Cr-Mo-Pt-Ni compound CrMoPt$_2$Ni$_{12}$ [Cmmm, no. 65]
functional: hybrid DFT (HSE06)
remark: doubtful: it includes the strain energy of another functional's geometry
energy relative to the composition-weighted average of CrPtNi$_6$ and MoPtNi$_6$ in their Fmmm forms: -61.55 meV atom⁻¹